Computed values

DFT-LDA predicts that Al$_3$Ni$_2$Ti (P$\bar{3}$m1) has a density of states N(E) averaged over approximately E$_F$ ± 0.2 eV of 0.826 states/eV per atom.

rev-vdW-DF2 gives GeSiW (I4mm) a density of states N(E) averaged over approximately E$_F$ ± 0.2 eV of 0.184 states/eV per atom and a mean Fermi velocity ⟨v$_F$⟩ of 4.757 10⁵ m/s.

DFT-LDA predicts that the hcp Ag(0001) surface (4.7-Å-thick slab) (remark: doubtful) has a density of states N(E) averaged over approximately E$_F$ ± 0.2 eV of 0.298 states/eV per atom.

DFT-LDA gives a two-dimensional structure of 1T-PtSSe (thickness of 4 layers) (remark: doubtful) a density of states N(E) averaged over approximately E$_F$ ± 0.2 eV of 0.173 states/eV per atom.

AM05 gives the (001) surface of CoNiSi2 (P21) (4.4 Å film) a density of states N(E) averaged over approximately E$_F$ ± 0.2 eV of 0.579 states/eV per atom.

PW91 predicts that the (110) surface of IrInBi (F-43m) (6.8 Å film) has a density of states N(E) averaged over approximately E$_F$ ± 0.2 eV of 0.658 states/eV per atom.

DFT-LDA gives PbTiTe3 (R3m) a density of states N(E) averaged over approximately E$_F$ ± 0.2 eV of 0.591 states/eV per atom.

optB88-vdW predicts that a slab model of the (101) surface of As$_2$BaCu$_2$ (thickness ≈ 8 Å, indices referred to the ordered cell, Sb substituted for the outermost As) has a density of states N(E) averaged over approximately E$_F$ ± 0.2 eV of 0.478 states/eV per atom.

DFT (PBE) predicts that the AgAu(11$\bar{2}$0) surface (P$\bar{6}$m2) (5.7-Å-thick slab) (remark: doubtful) has a density of states N(E) averaged over approximately E$_F$ ± 0.2 eV of 0.357 states/eV per atom.

WC predicts that the β-Co(1 1 1) surface (10.0-Å-thick slab) has a density of states N(E) averaged over approximately E$_F$ ± 0.2 eV of 1.153 states/eV per atom, a spin polarization P close to the Fermi level of -73.94 % and a maximum local spin moment of 1.696 μ_B.

DFT (PBE) predicts that the (100) surface of WMo (Cmmm) (6.3 Å film) has a density of states N(E) averaged over approximately E$_F$ ± 0.2 eV of 1.256 states/eV per atom.

r2SCAN meta-GGA predicts that the Ni$_3$Pd$_2$(1 0 0) surface (C2/m) (11.2-Å-thick slab) has a density of states N(E) averaged over approximately E$_F$ ± 0.2 eV of 0.911 states/eV per atom, a spin polarization P close to the Fermi level of -69.60 % and a maximum local spin moment of 1.001 μ_B.

DFT (PBE) predicts that the (110) surface of B2 RuTi (Pm-3m) (6.5 Å film) has a density of states N(E) averaged over approximately E$_F$ ± 0.2 eV of 0.718 states/eV per atom.

DFT (PBE) predicts that a (110) film of GaCo (about 12 Å thick, with Al for the outermost Ga) has a density of states N(E) averaged over approximately E$_F$ ± 0.2 eV of 0.602 states/eV per atom.

RPBE predicts that the ordered FeTe$_{0.5}$Se$_{0.5}$(11$\bar{2}$0) surface (R$\bar{3}$m) (7.3-Å-thick slab) (remark: doubtful) has a density of states N(E) averaged over approximately E$_F$ ± 0.2 eV of 1.910 states/eV per atom.

PBE+D2 predicts that a two-dimensional structure of AsBrV (P3m1) (thickness of 2 layers) has a density of states N(E) averaged over approximately E$_F$ ± 0.2 eV of 0.831 states/eV per atom, a spin polarization P close to the Fermi level of 17.59 % and a maximum local spin moment of 0.621 μ_B.

DFT-LDA predicts that the Co$_3$O$_6$Pd$_2$Pt(1 0 0) surface (C2/m) (6.3-Å-thick slab) has a density of states N(E) averaged over approximately E$_F$ ± 0.2 eV of 0.724 states/eV per atom.

DFT (PBEsol) gives the PdPtSi(10$\bar{1}$0) surface (P$\bar{6}$2m) (22.2-Å-thick slab) a density of states N(E) averaged over approximately E$_F$ ± 0.2 eV of 0.221 states/eV per atom.

AM05 gives PdSi$_2$Ti (Pmc2$_1$) a density of states N(E) averaged over approximately E$_F$ ± 0.2 eV of 0.428 states/eV per atom.

WC predicts that the Ti(0 0 1) surface (Fm$\bar{3}$m) (6.2-Å-thick slab) has a density of states N(E) averaged over approximately E$_F$ ± 0.2 eV of 2.346 states/eV per atom.

DFT (PBE) predicts that the ordered Si$_{0.5}$Sn$_{0.25}$Ge$_{0.25}$(1 1 0) surface (P4/mmm) (8.2-Å-thick slab) (remark: doubtful) has a density of states N(E) averaged over approximately E$_F$ ± 0.2 eV of 0.538 states/eV per atom.

DFT-LDA gives the PbTl(11$\bar{2}$0) surface (R$\bar{3}$m) (5.1-Å-thick slab) a density of states N(E) averaged over approximately E$_F$ ± 0.2 eV of 0.544 states/eV per atom.

r2SCAN meta-GGA gives the CRe$_2$(10$\bar{1}$0) surface (P6$_3$/mmc) (5.0-Å-thick slab) a density of states N(E) averaged over approximately E$_F$ ± 0.2 eV of 0.632 states/eV per atom.

DFT-LDA gives CGeSi$_2$ (Pmn2$_1$) a density of states N(E) averaged over approximately E$_F$ ± 0.2 eV of 0.175 states/eV per atom.